{"compound": "Hg2Zn2Se3Te", "space_group": "P-4m2", "system": "neutral Zn-on-Se antisite (next to 4 Zn), 32-atom cell, from the pure elements", "method": "HSE06", "remark": "doubtful: it includes the strain energy of another functional's geometry", "defect formation enthalpy ΔH_f [eV]": 4.51}
{"compound": "ScHf2NbO8", "space_group": "I-4", "system": "neutral Hf vacancy (4-fold site), 24-atom cell", "method": "DSH", "remark": "doubtful", "calculated widest DOS gap near the Fermi level E_F [eV]": 3.758}
{"compound": "Fe5CoNi4", "space_group": "P4/mmm", "method": "MEAM (force field)", "elastic stiffness c44 [GPa]": 84.15, "Poisson's ratio (Voigt–Reuss–Hill average)": 0.337, "longitudinal sound velocity v_l (polycrystalline) [km s⁻¹]": 5.783, "transverse sound velocity v_t of the polycrystalline aggregate [km s⁻¹]": 2.869, "Debye temperature derived from elastic moduli [K]": 424.9}
{"compound": "Rb2PdF6", "space_group": "Fm-3m", "system": "(111) surface plane, d_slab = 9.9 Å", "method": "HSE06", "ionization energy [eV]": 8.64}
{"compound": "ordered HfTe0.5Se2.5", "space_group": "Pm", "method": "HSEsol", "calculated band gap [eV]": 0.00}
{"compound": "TiPd7Cu4", "space_group": "P-3m1", "method": "r2SCAN", "DOS within ~0.4 eV of E_F [states/eV per atom]": 0.587}
{"compound": "Rh3Ni2CuAl6", "space_group": "C2/m", "system": "(001) surface, 12.4 Å film", "method": "PBEsol", "electron work function [eV]": 4.84}
{"compound": "SrZrO3", "space_group": "C2/c", "system": "(110) surface, 11.1 Å film", "method": "optB88-vdW", "electron affinity χ [eV]": 2.27}
{"compound": "Cu2MnSiS4", "space_group": "I-42m", "system": "In_Si defect, 1 of 5 replaced", "method": "PBEsol", "M_tot per cell [Bohr magnetons]": 24, "highest spin magnetic moment among all atomic sites [Bohr magnetons]": 4.096}
{"compound": "TiWMo2Si8", "space_group": "P4/mmm", "system": "Ag_Mo defect, 1 of 8 replaced", "method": "r2SCAN+rVV10", "ΔE_sub [eV]": 4.40}
{"compound": "chalcopyrite cadmium silicon arsenide", "space_group": "I-42d", "system": "Cl_As defect, 1 of 16 replaced", "measured": "undoped CdSiAs2 (I-42d): band gap 1.6 eV", "method": "r2SCANh", "calculated widest DOS gap near the Fermi level E_F [eV]": 1.094, "calculated HOMO-LUMO energy gap ΔE_HL [eV]": 1.094}
{"compound": "copper(I) dicyanamide", "space_group": "Cmcm", "method": "rVV10", "formation enthalpy [eV/atom]": 0.24}
{"compound": "V4N2PAs", "space_group": "P-6m2", "method": "PET-OMat-S (machine-learned potential)", "modulus of rigidity (Hill average) [GPa]": 82.12, "aggregate Young's modulus Y (VRH) [GPa]": 216.5, "elastic stiffness c11 [GPa]": 278.3, "elastic stiffness c12 [GPa]": 135.8, "elastic stiffness c13 [GPa]": 171.5, "elastic stiffness c33 [GPa]": 279.1}
{"compound": "gamma′-TaCo3", "system": "Re_Ta defect, 1 of 8 replaced", "method": "vdW-DF-C09", "DOS within ~0.4 eV of E_F [states/eV per atom]": 1.021}
{"compound": "Pd5Ni7", "space_group": "C2/m", "system": "(100) surface, 11.7 Å film", "method": "r2SCAN", "average nearest-neighbor distance [Å]": 2.503, "extent of the slab's atomic coordinates along the surface normal [Å]": 10.41, "minimum distance between any two atoms [Å]": 2.439}
{"compound": "Ba2InTe4", "space_group": "P21/m", "method": "HSE06", "remark": "doubtful", "DOS within ~0.4 eV of E_F [states/eV per atom]": 0.012}